[MACE-MPA-0 (machine-learned potential)] Al2 As3 In4 P3 (space group No. 156), substitutional Pb impurity at the Al site (Pb_Al) (site 1 of 2), 1/8 substitution: substitution energy E_sub = 1.41 eV
[HSE12s+SOC] Ba1 In1 Pd1 Sn2, (100) film, thickness: approx. 10 Å, indexing: ordered cell, substitution: Al for outermost In: calculated VBM–CBM gap = 0.00 eV
[B1WC] chalcopyrite AgAlSe2, substitutional Ta impurity at the Ag site (Ta_Ag), 1/10 substitution (remark: doubtful: the moment doesn't fit the electron count, so bands are partly filled on this k-mesh): calculated largest gap near EF = 1.312 eV, calculated energy separation between the highest filled and lowest empty states = 0.000 eV, total magnetization of the cell = 3.75 Bohr magnetons, largest atomic spin magnetic moment = 1.943 Bohr magnetons [measured: undoped AgAlSe2 (chalcopyrite, I-42d): band gap = 2.55 eV]
[PET-OMAD-S (machine-learned potential)] SrYAl4 (space group F-43m), neutral Sr interstitial, 24-atom cell, from the pure elements: defect formation enthalpy ΔHf = 5.12 eV